DD-PBE0 gives a substitutional nitrogen impurity (N_O) in low-density (5.24 g cm⁻³) amorphous InGaZnO4 (at an O site originally bonded to Zn at 2.02 Å, Zn at 2.04 Å, In at 2.22 Å, In at 2.23 Å) (remark: a learned potential made the glass; not checked against measurements, and a related check on crystals missed; one site in one model; includes a lasting rearrangement of the glass) a transition level below conduction band (+1/-1) of 1.65 eV and a transition level above valence band (+1/-1) of 2.26 eV.